Computed values

hybrid DFT (HSE06) run on MgPbSe2 [R3m, #160] finished: calculated smallest direct gap = 1.974 eV